DFT results

formula & symmetry & system & theory & result \\
\hline
hexagonal PF3(11-20) surface & P63mc, No. 186 & - & r2SCAN+rVV10 & specific surface energy 0.08 J/m² \\
tetragonal AcTaO4 & I41/a, No. 88 & temperature: 600 & r²SCAN & lattice contribution to the c-axis thermal conductivity at 600 K from Boltzmann transport theory at the r2SCAN level 1.66 W/mK \\